Simulation summary

[DFT-r2SCAN] low-density amorphous InGaZnO4 (5.24 g/cm³), Zn atom (neighbours O at 1.90, 1.99 and 2.12 Å; nearest metal In at 2.96 Å; 2.27 Å from the defect) at an O vacancy (charge +1; the missing O was bonded to 1 In and 3 Zn; nearest metals In at 1.9 Å, Zn at 2.3 Å, Zn at 2.3 Å, Zn at 2.5 Å and Ga at 3.8 Å) (remark: not checked against measurements; a learned potential made the glass; the isotropic part lacks core polarization; this form is never the stable one in HSE06): isotropic ⁶⁷Zn hyperfine coupling = 99.0 MHz, principal ⁶⁷Zn hyperfine value (smallest in size) = 93.0 MHz, principal ⁶⁷Zn hyperfine value (middle in size) = 95.0 MHz, principal ⁶⁷Zn hyperfine value (largest in size) = 107 MHz